{"formula": "non-crystalline In-Zn oxide of metal composition In:Zn = 1:3", "case": "In atom (bonded to 6 O; 3.56 Å from the defect) at an O vacancy (charge +2; the missing O was bonded to 2 In and 2 Zn; nearest metals In at 2.4 Å, In at 2.5 Å, Zn at 2.5 Å, Zn at 2.9 Å and Zn at 2.9 Å)", "xc": "r²SCAN", "remark": "not checked against measurements; a learned potential made the glass; without the cell's charged background, about 0.2 eV higher per unit of positive charge; with the core hole its sign may differ", "initial-state In 1s core-level shift (CLS) from the mean In binding energy in the defect-free film [eV]": -0.07, "initial-state chemical shift of the In 1s XPS binding energy from the same atom's defect-free value [eV]": -0.09}
{"formula": "Si-terminated bare CoSi2(111) surface (outermost trilayer Si-Co-Si)", "case": "Cl atom (bonded to Si and Co of the surface; one of 2 alike) of reacted SnCl4 (split into Cl2Sn (on Co and Si) and 2 × Cl (on Co and Si)), θ = 0.91 nm⁻²", "xc": "PBEsol ΔSCF on r2SCAN+rVV10 geometries", "remark": "its lab check passed, but had no case like this; other products may be lower", "Cl 2p3/2 binding energy (referenced to the Fermi level, calibrated to one measured line) [eV]": 198.94}
{"formula": "reaction Zr(CH3)Cp2* → Zr(CH3)(Cp)* + (Cp)* on Al-terminated D023-ZrAl3(110)", "xc": "harmonic transition-state theory on rev-vdW-DF2", "remark": "this method missed its lab check on barriers; the barrier may be far too high, as the path may not begin at the reactant's lowest pose", "log10 of the forward rate constant in s⁻¹ at 200 °C": 5.0, "log10 of the forward rate constant in s⁻¹ at 300 °C": 6.5, "log10 of the forward rate constant in s⁻¹ at 400 °C": 7.5, "log10 of the site-normalized backward rate constant in s⁻¹ at unit coverages, 300 °C": 2.4}
{"formula": "gaseous MnMe(CO)4", "case": "name: tetracarbonyl(methyl)manganese", "xc": "r2SCAN-D4//ωB97X-D3(BJ)", "remark": "not checked against measurements; this method's vertical and adiabatic electronic energies are in an impossible order, so at least one is poor", "vertical ionization potential [eV]": 8.69}
{"formula": "beta-Ga2O3", "sg": "C2/m", "case": "Ta-for-Ga substitution, Ga sublattice position coordinated by 6 O atoms, mean separation 2.00 Å, total spin magnetization 0 μB (charge state +2), 1 μB (charge state +1)", "xc": "DD-r2SCAN", "mass-weighted structural difference ΔQ = (Σ m_i ΔR_i²)^½ between charge states +2 and +1 [amu^½ Å]": 1.83, "largest single-atom relaxation between charge states +2 and +1 [Å]": 0.14}
{"formula": "the reaction Ir(cod)(Cp)* → Ir(cod)* + (Cp)* on Ir(211) precovered with 7.7 O per nm²", "case": "1.82 nm² cell, cod: 1,5-cyclooctadiene", "xc": "optB88-vdW//rev-vdW-DF2", "remark": "the same calculation in rev-vdW-DF2 missed its lab check on clean surfaces' barriers; any barrier to entering the layer is left out; DFT didn't follow the whole path", "E_TS − E(gas-phase reactant) [eV]": -1.30}
{"formula": "reaction (CH3)2NNH2* → N(CH3)2* + NH2* on Rh(111) precovered with 1.9 (MeCp) per nm²", "case": "periodic surface cell of 1.57 square nanometres", "xc": "RPBE//rev-vdW-DF2", "remark": "any barrier to entering the layer is left out", "E_TS − E(gas-phase reactant) [eV]": 0.70}
{"formula": "β-Si3N4(0001) with surface densities of 6.0 nm⁻² for NH2 and 6.0 nm⁻² for NH", "case": "band of the rock of CH3 bonded to Si (mixed with the antisymmetric Si-C stretch of CH3 bonded to Si; the 3rd highest in wavenumber of 3 such; one mode per cell) at the reacting site after the step N-H* + SiMe3Cl → N-SiMe2Cl* + CH4, slab model with a cell area of 1.5 nm²", "xc": "r2SCAN+rVV10", "remark": "such values missed their lab check in r2SCAN+rVV10; the product may have lower forms", "harm. freq. [cm^-1]": 691, "ν̃_harm with H replaced by ²H [cm^-1]": 544}